[PBEsol+SOC] FrCsAgInCl6 (F-43m) (remark: doubtful: it includes the strain energy of another functional's geometry): energy of mixing ΔE_mix (reference states: Fr2AgInCl6 and Cs2AgInCl6, both in space group Fm-3m) = 0.162 meV/atom